compound & symmetry & system & functional & remark & ΔE$_{sub}$ [eV] \\
\hline
BeHgS$_2$ & R3m, No. 160 & point defect Al$_{\mathrm{Hg}}$, 1 in every 13 substituted & PET-OMAD-S+D3(BJ) (machine-learned potential) & - & -2.53 \\
SnB2O3F2 & P31m & Ge substituting for Sn, 1 in 8 & MACE-MPA-0 (machine-learned potential) & doubtful: it includes the strain energy of another functional's geometry & 0.63 \\
Ti$_4$Co$_3$ & R$\bar{3}$, No. 148 & point defect Sc$_{\mathrm{Ti}}$ (next to 7 Co and 7 Ti), 1 in every 16 substituted & MACE-MPA-0 (machine-learned potential) & - & 0.20 \\
RuAl$_6$ & Cmcm, No. 63 & point defect Mg$_{\mathrm{Ru}}$, 1 in every 4 substituted & r²SCAN & - & 4.44 \\
ordered Mg$_{0.4}$Zn$_{0.6}$S$_{0.8}$Se$_{0.2}$ & I$\bar{4}$m2, No. 119 & point defect P$_{\mathrm{S}}$ (next to 4 Zn), 1 in every 12 substituted & r²SCAN+D3(BJ)-ATM & - & 2.80 \\
Ca3Cu8Ga3 & P-1 & Hf substituting for Ca (15-fold site), 1 in 6 & MACE-MPA-0 (machine-learned potential) & - & 0.03 \\
TaFeAs & Pnma, No. 62 & vanadium-for-Ta substitution, 1 in every 8 substituted & GGA-PBEsol & - & 0.16 \\
Ta$_4$InC$_2$As & P$\bar{6}$m2, No. 187 & point defect P$_{\mathrm{As}}$, 1 in every 4 substituted & r²SCAN+SOC & doubtful: it includes the strain energy of another functional's geometry & -0.71 \\
SrNi$_4$O$_8$ & R$\bar{3}$m, No. 166 & point defect Al$_{\mathrm{O}}$ (site 2 of 2), 1 in every 16 substituted & HSE & doubtful: it includes the strain energy of another functional's geometry & -5.55 \\
MoPtNi$_4$ & F$\bar{4}$3m, No. 216 & point defect Co$_{\mathrm{Ni}}$, 1 in every 16 substituted & r²SCAN & - & 0.34 \\
Ru3Ir & P63/mmc & Ni substituting for Ru, 1 in 18 & PET-OMat-S (machine-learned potential) & - & 0.44 \\
Ca2MnSe3 & Cmcm & Ga substituting for Mn, 1 in 6 & PET-OMat-S (machine-learned potential) & - & 0.29 \\
CdIn$_2$Se$_4$ & Fmm2, No. 42 & point defect Sc$_{\mathrm{In}}$ (site 2 of 2), 1 in every 8 substituted & GGA-PBEsol & doubtful: it relaxed to a cell whose proportions differ from the given one's by over 8% & -2.00 \\
CdAs2 & I4122 & Au substituting for As, 1 in 16 & r²SCAN+D4 & doubtful: it includes the strain energy of another functional's geometry & 1.41 \\
TaW$_3$N$_4$ & Pmm2, No. 25 & point defect Mo$_{\mathrm{W}}$ (site 2 of 3), 1 in every 12 substituted & MACE-MPA-0 (machine-learned potential) & - & -0.30 \\
Pb3Sn2S2Te3 & Cm & In substituting for Sn (next to 3 S and 3 Te), 1 in 6 & vdW-DF-C09 & doubtful: it includes the strain energy of another functional's geometry & 0.40 \\
luzonite Cu$_3$AsS$_4$ & - & point defect Mn$_{\mathrm{Cu}}$ (site 1 of 2), 1 in every 12 substituted & MACE-MPA-0 (machine-learned potential) & - & -0.53 \\
Zr$_4$N & Pm$\bar{3}$m, No. 221 & point defect C$_{\mathrm{N}}$, 1 in every 8 substituted & LDA & doubtful: it includes the strain energy of another functional's geometry & 3.11 \\
L12 Pt$_3$Ag & Pm$\bar{3}$m, No. 221 & point defect Au$_{\mathrm{Pt}}$, 1 in every 24 substituted & HSE & - & 0.23 \\
Ta2WMoSe8 & P3m1 & I substituting for Se (site 1 of 8), 1 in 24 & r²SCAN+SOC & doubtful: it includes the strain energy of another functional's geometry & 0.47 \\
Ti2Sn & P63/mmc & Mg substituting for Ti (11-fold site), 1 in 24 & GGA-PBEsol & - & 1.00 \\
Ba2Au3CuAs4 & C222 & Ge substituting for As (site 3 of 3), 1 in 12 & r²SCAN & - & 0.44 \\
MgLaCuGa & F-43m & Pb substituting for Mg, 1 in 8 & r²SCAN+rVV10+SOC & - & 0.12 \\
Y3ScO6 & Cmc21 & Hf substituting for Sc, 1 in 4 & r²SCAN & - & 1.99 \\